| formula | symmetry | system | functional | remark | result | measured |
|---|---|---|---|---|---|---|
| Ni2InO4 | I41/amd | Mn substituting for Ni, 1 in 8 | DFT (PBEsol) | - | density of states within about 0.4 eV of the Fermi level 0.360 states/eV per atom; spin polarisation near the Fermi level 48.26 %; net spin moment of the cell 14.99 μB; largest spin moment on one atom 2.666 μB | - |
| Bi2CuCa | P4/nmm | Sb_Bi center (8-fold site), 1/16 substitution | hybrid DFT (HSE06) | doubtful | density of states within about 0.4 eV of the Fermi level 0.379 states/eV per atom | - |
| ordered Mg0.25Hg0.25Zn0.5Te0.5Se0.5 | P1 | - | DFT (r2SCAN) | - | electron effective mass 0.12 electron masses | - |
| MnPt | P4/mmm | - | DFT (PBEsol) | doubtful: the run may have ended in a false, metastable or unconverged electronic or spin state | lattice constant a 2.744 Å; lattice constant c 3.691 Å | a = 2.83 Å (β', CuAu I type (L1_0), primitive tetragonal cell) |